Hf₂Mn₂N (Cmmm, orthorhombic) by HSE06 → calculated VBM–CBM gap 0.00 eV
Hf₂WC₂N (Imm2, orthorhombic) by HSE06 → calculated VBM–CBM gap 0.00 eV
HfIr₅Cd₄ (P4/mmm, tetragonal) by OFR2 → electronic density of states near the Fermi level (within about 0.2 eV) 0.565 states/eV per atom
ZrTaSTe3 (P3m1), -3% biaxial strain in the (0001) plane by r2SCAN+rVV10 → electronic density of states near the Fermi level (within about 0.2 eV) 0.585 states/eV per atom